DFT results

the reaction TiCl3* → TiCl2* + Cl* on Si/Ti-terminated C54-TiSi2(131) (axes a < b < c) / harmonic transition-state theory on rev-vdW-DF2 (remark: this method missed its lab check on barriers) / lg(k_fwd/s⁻¹) at 200 °C 4.7 / lg(k_fwd/s⁻¹) at 300 °C 6.1 / lg(k_fwd/s⁻¹) at 400 °C 7.0 / log10 of the backward rate constant in site⁻¹ s⁻¹ at 300 °C and unit coverages 4.5
C₂H₆(ad) → C₂H₅(ad) + H(ad) on β-Mo₂N(001) (Mo/N-terminated) / harmonic transition-state theory on RPBE//rev-vdW-DF2 (remark: the reactant is unbound in this method, so this means little) / lg(k_fwd/s⁻¹) at 200 °C 3.2 / lg(k_fwd/s⁻¹) at 300 °C 4.7 / lg(k_fwd/s⁻¹) at 400 °C 5.8
the reaction CHCHCHC* → CCHCHC* + H* on Al-terminated θ-CuAl2(001) / harmonic transition-state theory on RPBE//rev-vdW-DF2 / lg(k_fwd/s⁻¹) at 200 °C 0.6 / lg(k_fwd/s⁻¹) at 300 °C 2.8 / lg(k_fwd/s⁻¹) at 400 °C 4.4 / log10 of the backward rate constant in site⁻¹ s⁻¹ at 300 °C and unit coverages 5.5
the reaction CF2* → CF* + F* on Rh(211) / harmonic transition-state theory on RPBE//rev-vdW-DF2 / lg(k_fwd/s⁻¹) at 200 °C 3.6 / lg(k_fwd/s⁻¹) at 300 °C 5.2 / lg(k_fwd/s⁻¹) at 400 °C 6.4 / log10 of the backward rate constant in site⁻¹ s⁻¹ at 300 °C and unit coverages -1.5
MoO₂(CH₃)Br* + H* → MoO₂Br* + CH₄* on Mo(110) / harmonic transition-state theory on r²SCAN+rVV10//rev-vdW-DF2 (remark: the same calculation in rev-vdW-DF2 missed its lab check on barriers; only an estimate, as no saddle converged) / log10 of the forward rate constant in s⁻¹ at 200 °C, per site at unit coverages -5.5 / log10 of the forward rate constant in s⁻¹ at 300 °C, per site at unit coverages -2.1 / log10 of the forward rate constant in s⁻¹ at 400 °C, per site at unit coverages 0.3 / log10 of the backward rate constant in site⁻¹ s⁻¹ at 300 °C and unit coverages 1.0
reaction Hf(N(CH3)2)2(NH)* → Hf(N(CH3)2)2* + NH* on Hf/N-terminated HfN(100) / harmonic transition-state theory on optB88-vdW//rev-vdW-DF2 (remark: the same calculation in rev-vdW-DF2 missed its lab check on barriers; the program warned about an electronic state) / lg(k_fwd/s⁻¹) at 200 °C -7.4 / lg(k_fwd/s⁻¹) at 300 °C -3.8 / lg(k_fwd/s⁻¹) at 400 °C -1.3 / log10 of the backward rate constant in site⁻¹ s⁻¹ at 300 °C and unit coverages 7.9
Ru(CO)₂* → Ru(CO)* + CO* on Ru(0001) precovered with 11.8 O atoms/nm², A = 1.02 nm² / harmonic transition-state theory on rev-vdW-DF2 (remark: this method missed its lab check on clean surfaces' barriers; the barrier may be too high, as the path starts above the reactants' lowest state; the saddle has no imaginary mode on a rigid slab; the barrier may be too low, as DFT didn't follow the whole path) / lg(k_fwd/s⁻¹) at 200 °C 3.3 / lg(k_fwd/s⁻¹) at 300 °C 4.9 / lg(k_fwd/s⁻¹) at 400 °C 6.0 / log10 of the backward rate constant in site⁻¹ s⁻¹ at 300 °C and unit coverages 3.3
reaction Co(Me-amd)2* + O* → Co(CH3NC(CH3)NCH2)(Me-amd)* + OH* on Co(0001), Me-amd: N,N'-dimethylacetamidinate / harmonic transition-state theory on RPBE//rev-vdW-DF2 / log10 of the forward rate constant in s⁻¹ at 200 °C, per site at unit coverages 4.2 / log10 of the forward rate constant in s⁻¹ at 300 °C, per site at unit coverages 5.9 / log10 of the forward rate constant in s⁻¹ at 400 °C, per site at unit coverages 7.0 / log10 of the backward rate constant in site⁻¹ s⁻¹ at 300 °C and unit coverages 10.4
CH₃N(CH₃)CHO* → CH₃N(CH)CH₃* + O* on Cu(111) / harmonic transition-state theory on rev-vdW-DF2 (remark: this method missed its lab check on barriers) / lg(k_fwd/s⁻¹) at 200 °C -5.9 / lg(k_fwd/s⁻¹) at 300 °C -2.7 / lg(k_fwd/s⁻¹) at 400 °C -0.5 / log10 of the backward rate constant in site⁻¹ s⁻¹ at 300 °C and unit coverages 9.0 / log10 of the probability of reaction per surface impingement from the gas at 300 °C -14.2
surface reaction Ti(NH₂)Br₂(ads) → Ti(HBr)(NH)Br(ads) on TiN(100) with N/Ti termination / harmonic transition-state theory on optB88-vdW//rev-vdW-DF2 (remark: the same calculation in rev-vdW-DF2 missed its lab check on barriers; probably too high; only an estimate, as no saddle converged) / lg(k_fwd/s⁻¹) at 200 °C -14.8 / lg(k_fwd/s⁻¹) at 300 °C -9.6 / lg(k_fwd/s⁻¹) at 400 °C -6.0 / 300 °C reverse rate constant, log10(k/s⁻¹) 9.3
SiH₂CH₃* → CH₃* + SiH₂* on Si-terminated NiSi₂(111) / harmonic transition-state theory on rev-vdW-DF2 (remark: this method missed its lab check on barriers) / lg(k_fwd/s⁻¹) at 200 °C -1.9 / lg(k_fwd/s⁻¹) at 300 °C 0.5 / lg(k_fwd/s⁻¹) at 400 °C 2.2 / log10 of the backward rate constant in site⁻¹ s⁻¹ at 300 °C and unit coverages 0.4
the reaction CH2CHCHC* → CHCHCHC* + H* on Ni(111) / harmonic transition-state theory on r²SCAN+rVV10//rev-vdW-DF2 (remark: the same calculation in rev-vdW-DF2 missed its lab check on barriers) / lg(k_fwd/s⁻¹) at 200 °C 7.6 / lg(k_fwd/s⁻¹) at 300 °C 8.6 / lg(k_fwd/s⁻¹) at 400 °C 9.2 / log10 of the backward rate constant in site⁻¹ s⁻¹ at 300 °C and unit coverages 7.2
dissociation of Al(N(CH₃)₂)2(acac)* into Al(N(CH₃)₂)(acac)* and N(CH₃)₂* on Al/Rh-terminated RhAl(110), acac: acetylacetonate / harmonic transition-state theory on optB88-vdW//rev-vdW-DF2 (remark: the same calculation in rev-vdW-DF2 missed its lab check on barriers) / lg(k_fwd/s⁻¹) at 200 °C 12.1 / lg(k_fwd/s⁻¹) at 300 °C 12.5 / lg(k_fwd/s⁻¹) at 400 °C 12.9 / log10 of the backward rate constant in site⁻¹ s⁻¹ at 300 °C and unit coverages 6.6 / log10 of the probability of reaction per surface impingement from the gas at 300 °C 0.0
the reaction SiC* → C* + Si* on Al-terminated Al3Ta(110) / harmonic transition-state theory on rev-vdW-DF2 (remark: this method missed its lab check on barriers) / lg(k_fwd/s⁻¹) at 200 °C -1.1 / lg(k_fwd/s⁻¹) at 300 °C 1.3 / lg(k_fwd/s⁻¹) at 400 °C 3.0 / log10 of the backward rate constant in site⁻¹ s⁻¹ at 300 °C and unit coverages 12.1
reaction cyclo[CH2CH2CH2CHCH2CH2CHCH]* → cod* + H* on Al/Ir-terminated IrAl(110), cod: 1,5-cyclooctadiene / harmonic transition-state theory on RPBE//rev-vdW-DF2 (remark: the barrier may be too low, as DFT didn't follow the whole path) / lg(k_fwd/s⁻¹) at 200 °C 6.0 / lg(k_fwd/s⁻¹) at 300 °C 7.2 / lg(k_fwd/s⁻¹) at 400 °C 8.1 / log10 of the backward rate constant in site⁻¹ s⁻¹ at 300 °C and unit coverages 1.5
the reaction Al(N(CH3)2)Cl2* → Al(N(CH3)2)Cl* + Cl* on Al/Co-terminated CoAl(110) / harmonic transition-state theory on RPBE//rev-vdW-DF2 / lg(k_fwd/s⁻¹) at 200 °C 12.0 / lg(k_fwd/s⁻¹) at 300 °C 12.1 / lg(k_fwd/s⁻¹) at 400 °C 12.2 / log10 of the backward rate constant in site⁻¹ s⁻¹ at 300 °C and unit coverages 9.3 / log10 of the probability of reaction per surface impingement from the gas at 300 °C 0.0
reaction cyclo[CH2CH2CH2CHCHCH]* → chd* + H* on Si-terminated tetragonal MoSi2(112), chd: 1,3-cyclohexadiene / harmonic transition-state theory on RPBE//rev-vdW-DF2 (remark: the barrier may be too low, as DFT didn't follow the whole path) / lg(k_fwd/s⁻¹) at 200 °C 6.4 / lg(k_fwd/s⁻¹) at 300 °C 7.8 / lg(k_fwd/s⁻¹) at 400 °C 8.7 / log10 of the backward rate constant in site⁻¹ s⁻¹ at 300 °C and unit coverages 4.4
scission of HCN* into CH* and N* on the (011) face of IrSi terminated by Si (axes b < a < c) / harmonic transition-state theory on optB88-vdW//rev-vdW-DF2 (remark: the same calculation in rev-vdW-DF2 missed its lab check on barriers; a much lower path may exist) / lg(k_fwd/s⁻¹) at 200 °C -11.2 / lg(k_fwd/s⁻¹) at 300 °C -7.0 / lg(k_fwd/s⁻¹) at 400 °C -4.1 / log10 of the backward rate constant in site⁻¹ s⁻¹ at 300 °C and unit coverages 5.5 / log10 of the probability of reaction per surface impingement from the gas at 300 °C -14.3
splitting of chemisorbed SiBr₃Cl into adsorbed SiBr₂Cl and a bromine adatom on Si-terminated TaSi₂(101̄2) / harmonic transition-state theory on r²SCAN+rVV10//rev-vdW-DF2 (remark: the same calculation in rev-vdW-DF2 missed its lab check on barriers) / lg(k_fwd/s⁻¹) at 200 °C 8.2 / lg(k_fwd/s⁻¹) at 300 °C 9.0 / lg(k_fwd/s⁻¹) at 400 °C 9.5 / log10 of the backward rate constant in site⁻¹ s⁻¹ at 300 °C and unit coverages -2.8 / log10 of the probability of reaction per surface impingement from the gas at 300 °C -3.9
C₂H₂* dissociation to 2 CH* on the Si termination of Mo₅Si₃(110) / harmonic transition-state theory on optB88-vdW//rev-vdW-DF2 (remark: the same calculation in rev-vdW-DF2 missed its lab check on barriers) / lg(k_fwd/s⁻¹) at 200 °C -3.4 / lg(k_fwd/s⁻¹) at 300 °C -0.5 / lg(k_fwd/s⁻¹) at 400 °C 1.6 / log10 of the backward rate constant in site⁻¹ s⁻¹ at 300 °C and unit coverages -0.4 / log10 of the probability of reaction per surface impingement from the gas at 300 °C 0.0
SiH* → H* + Si* on Ir(211) / harmonic transition-state theory on r²SCAN+rVV10//rev-vdW-DF2 (remark: the same calculation in rev-vdW-DF2 missed its lab check on barriers) / lg(k_fwd/s⁻¹) at 200 °C 10.4 / lg(k_fwd/s⁻¹) at 300 °C 10.8 / lg(k_fwd/s⁻¹) at 400 °C 11.2 / log10 of the backward rate constant in site⁻¹ s⁻¹ at 300 °C and unit coverages 7.3
reaction Al(CH3CH(CH2)CH3)3* + ScCp2Cl* → Al(CH3CH(CH2)CH3)3Cl* + ScCp2* on Al/Sc-terminated Al3Sc(111) / harmonic transition-state theory on rev-vdW-DF2 (remark: this method missed its lab check on barriers; the path may rise further; only an estimate, as no saddle converged) / log10 of the forward rate constant in s⁻¹ at 200 °C, per site at unit coverages 6.0 / log10 of the forward rate constant in s⁻¹ at 300 °C, per site at unit coverages 7.2 / log10 of the forward rate constant in s⁻¹ at 400 °C, per site at unit coverages 8.1 / log10 of the backward rate constant in site⁻¹ s⁻¹ at 300 °C and unit coverages 11.1
splitting of chemisorbed AlClI₂ into adsorbed AlClI and an iodine adatom on Al-terminated Al₃Ti(110) / harmonic transition-state theory on optB88-vdW//rev-vdW-DF2 (remark: the same calculation in rev-vdW-DF2 missed its lab check on barriers) / lg(k_fwd/s⁻¹) at 200 °C 11.8 / lg(k_fwd/s⁻¹) at 300 °C 11.9 / lg(k_fwd/s⁻¹) at 400 °C 12.0 / log10 of the backward rate constant in site⁻¹ s⁻¹ at 300 °C and unit coverages 11.8 / log10 of the probability of reaction per surface impingement from the gas at 300 °C 0.0
dissociation of adsorbed Ta(NH₃)Cl₄ to adsorbed TaCl₄ and NH₃ on N-terminated ε-TaN(101̄1) / harmonic transition-state theory on optB88-vdW//rev-vdW-DF2 (remark: the same calculation in rev-vdW-DF2 missed its lab check on barriers) / lg(k_fwd/s⁻¹) at 200 °C 3.0 / lg(k_fwd/s⁻¹) at 300 °C 4.8 / lg(k_fwd/s⁻¹) at 400 °C 6.2 / log10 of the backward rate constant in site⁻¹ s⁻¹ at 300 °C and unit coverages -3.1
reaction Co(acac)2* + H* → Co(acac)* + Hacac* on Si-terminated CoSi2(111), Hacac: acetylacetone (enol), acac: acetylacetonate / harmonic transition-state theory on RPBE//rev-vdW-DF2 (remark: a lower path, on which other bonds change too, may exist; only an estimate, as no saddle converged) / log10 of the forward rate constant in s⁻¹ at 200 °C, per site at unit coverages 10.3 / log10 of the forward rate constant in s⁻¹ at 300 °C, per site at unit coverages 11.3 / log10 of the forward rate constant in s⁻¹ at 400 °C, per site at unit coverages 12.0 / log10 of the backward rate constant in site⁻¹ s⁻¹ at 300 °C and unit coverages 4.9
ligand-dissociation step W(cyclo[CCHCHCHCH])* ⟶ W* + cyclo[CCHCHCHCH]* at the W(110) surface / harmonic transition-state theory on r²SCAN+rVV10//rev-vdW-DF2 (remark: the same calculation in rev-vdW-DF2 missed its lab check on barriers; no saddle, and the path may rise further) / lg(k_fwd/s⁻¹) at 200 °C 7.8 / lg(k_fwd/s⁻¹) at 300 °C 8.5 / lg(k_fwd/s⁻¹) at 400 °C 9.1 / log10 of the backward rate constant in site⁻¹ s⁻¹ at 300 °C and unit coverages 8.3
the reaction RuH2* → RuH* + H* on Al-terminated RuAl(100) / harmonic transition-state theory on RPBE//rev-vdW-DF2 / lg(k_fwd/s⁻¹) at 200 °C 1.9 / lg(k_fwd/s⁻¹) at 300 °C 4.0 / lg(k_fwd/s⁻¹) at 400 °C 5.5 / log10 of the backward rate constant in site⁻¹ s⁻¹ at 300 °C and unit coverages 9.8
scission of SiF₃* into SiF₂* and F* on the (011) face of PtSi terminated by Si (axes b < a < c) / harmonic transition-state theory on optB88-vdW//rev-vdW-DF2 (remark: the same calculation in rev-vdW-DF2 missed its lab check on barriers) / lg(k_fwd/s⁻¹) at 200 °C 5.6 / lg(k_fwd/s⁻¹) at 300 °C 6.8 / lg(k_fwd/s⁻¹) at 400 °C 7.7 / log10 of the backward rate constant in site⁻¹ s⁻¹ at 300 °C and unit coverages 6.2
SiBr₂I* dissociation to SiBrI* + Br* over Si-terminated HfSi(210) (lattice constants b < c < a) / harmonic transition-state theory on RPBE//rev-vdW-DF2 / lg(k_fwd/s⁻¹) at 200 °C 11.8 / lg(k_fwd/s⁻¹) at 300 °C 11.9 / lg(k_fwd/s⁻¹) at 400 °C 12.0 / log10 of the backward rate constant in site⁻¹ s⁻¹ at 300 °C and unit coverages 8.4
elementary step N(CH₃)₃* → CH₃N(CH₂)CH₃* + H* on the Al-terminated (110) surface of γ-TiAl / harmonic transition-state theory on r²SCAN+rVV10//rev-vdW-DF2 (remark: the same calculation in rev-vdW-DF2 missed its lab check on barriers; the slab's lower magnetic state isn't used) / lg(k_fwd/s⁻¹) at 200 °C -3.2 / lg(k_fwd/s⁻¹) at 300 °C -0.5 / lg(k_fwd/s⁻¹) at 400 °C 1.5 / log10 of the backward rate constant in site⁻¹ s⁻¹ at 300 °C and unit coverages -0.6 / log10 of the probability of reaction per surface impingement from the gas at 300 °C -7.8
reaction SiBr4* → SiBr3* + Br* on Si-terminated ZrSi2(021) (axes c < a < b) / harmonic transition-state theory on optB88-vdW//rev-vdW-DF2 (remark: the same calculation in rev-vdW-DF2 missed its lab check on barriers) / lg(k_fwd/s⁻¹) at 200 °C 11.7 / lg(k_fwd/s⁻¹) at 300 °C 11.9 / lg(k_fwd/s⁻¹) at 400 °C 12.1 / log10 of the backward rate constant in site⁻¹ s⁻¹ at 300 °C and unit coverages -4.2 / log10 of the probability of reaction per surface impingement from the gas at 300 °C -0.2
the reaction cyclo[CH(SiH2)CHCHCHCH]* → cyclo[CH(SiH)CHCHCHCH]* + H* on Ni/Si-terminated NiSi(010) (axes b < a < c) / harmonic transition-state theory on rev-vdW-DF2 (remark: this method missed its lab check on barriers) / lg(k_fwd/s⁻¹) at 200 °C 10.5 / lg(k_fwd/s⁻¹) at 300 °C 11.0 / lg(k_fwd/s⁻¹) at 400 °C 11.4 / log10 of the backward rate constant in site⁻¹ s⁻¹ at 300 °C and unit coverages 8.9